an adatom of F on free-standing monolayer antimonene (buckled honeycomb)
functional: rev-vdW-DF2
remark: such values missed their lab check
transition level above valence band (+1/0): -0.17 eV
transition level below conduction band (+1/0): 1.39 eV
transition level relative to the vacuum level (+1/0): -5.12 eV
transition level above valence band (0/-1): 0.59 eV
transition level below conduction band (0/-1): 0.63 eV
transition level relative to the vacuum level (0/-1): -4.36 eV

gas-phase dissociation BF3(thf)⁺ (in loosely held pieces) → BF2(thf) + F⁺, thf: tetrahydrofuran
functional: ωB97M-V//ωB97X-D3(BJ)
remark: not checked against measurements
dissociation energy at 0 K: 15.17 eV

an O vacancy holding one H in amorphous InGaZnO4 (cooled at 270 K/ps), mean over sites
functional: HSE06 (relaxed in HSE06)
remark: a learned potential made the glass; not checked against measurements; leaves out levels buried in the valence band, so may be too shallow; some of its traps are shallow in r2SCAN, and may ionise in a larger cell
filled Kohn-Sham defect level relative to the conduction band minimum (charge -1): -1.00 eV

wurtzite-type ZnO containing Ti at 2.08% of cation sites and charge-balancing cation vacancies at 2.08% of cation sites, relaxed lattice parameters and positions (zero stress), one Zn46TiO48 SQS, no configurational averaging
functional: r²SCAN
remark: not checked against measurements
lattice constant a: 3.240 Å
lattice constant c: 5.212 Å

Al6Re (No. 63), jump of one host Al atom into a neighboring Al vacancy, Al site 8f → equivalent site, d = 2.69 Å, fractional (Δx, Δy, Δz) = (0, 0, 0.3)
functional: RPBE
remark: not checked against measurements
energy barrier: 0.41 eV

clean (100) surface of TiN, reaction WCl5 → WCl4* + Cl* at a full inhibitor layer of aniline (bound by aniline → C6H6N* + ½ H2; 4.5 per nm²), A = 1.78 nm², P = 10 Pa
functional: transition-state theory on rev-vdW-DF2//r2SCAN+rVV10
remark: not checked against measurements; from a constrained structure, not a true saddle; its electronic state is in doubt; the adsorbed precursor is ionized, so this holds only at about one per cell; the product can fall back, so it assumes a further step that takes 1 s; the top may be a constrained point on the way into the layer; with estimated vibrations
log10 of the net rate per site in s⁻¹, ignoring competing reactions (250 °C): -15.2
log10 of the net rate per site in s⁻¹, ignoring competing reactions (400 °C): -15.2
log10 of the net rate per site in s⁻¹, ignoring competing reactions (550 °C): -15.1

amorphous TiO2 with 4.1 OH per nm², reaction [C4H9S]* + Ru(tmm)(CO)3 → [C4H9S]Ru(tmm)(CO)2* + CO (Ru(tmm)(CO)3 = tricarbonyl(trimethylenemethane)ruthenium) at a full inhibitor layer of butanethiol (bound by BuSH + OH* → C4H9S* + H2O; 2.7 per nm²), 1.46 nm² cell
functional: HSE06-D3(BJ)//r2SCAN+rVV10
remark: not checked against measurements; from a constrained structure, not a true saddle; one patch of a glass that a learned potential made
transition-state energy (relative to the separated reactants): 0.70 eV
activation barrier (from the adsorbed state): 1.53 eV

fragmentation of CuH into copper and hydrogen atoms in the vapor phase
functional: B2GP-PLYP-D3(BJ)//ωB97X-D3(BJ)
remark: not checked against measurements
bond dissociation energy at 0 K: 2.59 eV

pristine Ru(0001), reaction [C6H17N2Si]* + Ru(PhEt)(Et-chd) → [C6H17N2Si]Ru(PhEt)* + Et-chd (Ru(PhEt)(Et-chd) = (1-ethyl-1,4-cyclohexadiene)(ethylbenzene)ruthenium) at a full inhibitor layer of bis(dimethylamino)dimethylsilane (bound by SiMe2(NMe2)2 → SiC6H17N2* + ½ H2; 1.9 per nm²), A = 1.57 nm², P = 10 Pa
functional: transition-state theory on optB88-vdW//r2SCAN+rVV10
remark: not checked against measurements; from a constrained structure, not a true saddle; with estimated vibrations
Arrhenius activation energy of the reaction from the adsorbed state (250 °C): 2.78 eV
log10 of the rate constant of the reaction from the adsorbed state in s⁻¹ (250 °C): -11.7
log10 of the reverse rate constant in s⁻¹ (250 °C): 2.0
log10 of the reaction probability per collision (250 °C): -22.5

aqueous [Pt(NO3)(H2O)3]⁺, square planar, singlet, ligand bound by 1 O; ligand, in any protonation state: nitrate
functional: B3LYP-D4/C-PCM with 12 explicit outer waters
mean bond length from Pt to the ligand's O: 2.039 Å
mean bond length from Pt to water: 2.040 Å
number of hydrogen bonds donated to the outer waters: 5
number of hydrogen bonds accepted from the outer waters: 4

bare Rh(111), surface Rh atom (bonded to H and 9 Rh; level with the adsorbate-free surface's top heavy atom; one of 4 alike) beside reacted PH3 (split into HP (on Rh) and 2 × H (on Rh)), coverage 1.01 per nm²
functional: r2SCAN ΔSCF on r2SCAN+rVV10 geometries
remark: its lab check passed, but had no case like this; other products may be lower
core-level Rh 3d5/2 binding energy (from the Fermi level, calibrated to one measured line): 306.82 eV
core-level Rh 3d5/2 binding-energy shift (relative to the substrate's own line): -0.40 eV
initial-state part of the Rh 3d5/2 shift (relative to the substrate's own line): -0.45 eV
final-state (screening) part of the Rh 3d5/2 shift (relative to the substrate's own line): 0.05 eV

a-InGaZnO (In:Ga:Zn = 3:2:1), O atom (bonded to 3 In; to 4 In without the defect; 2.91 Å from the defect) at interstitial H (charge -1; as a hydroxyl; nearest metals Ga at 2.3 Å, Zn at 2.5 Å, Ga at 2.6 Å, In at 2.8 Å and In at 2.8 Å)
functional: r²SCAN
remark: such values missed their lab check; a learned potential made the glass; metals trap two of the electrons, and in HSE06 such forms are almost never as stable as charge +1; includes a lasting rearrangement of the glass
quadrupole coupling C_Q of ¹⁷O: 5.30 MHz
field-gradient asymmetry η: 0.12